DFT results

[LDA] Ge3N8Si3 (space group No. 174), substitutional C impurity at the N site (C_N) (next to 3 Ge), 1 out of 16: calculated widest DOS gap near the Fermi level EF = 1.930 eV, calculated gap between the highest occupied and lowest unoccupied levels = 0.000 eV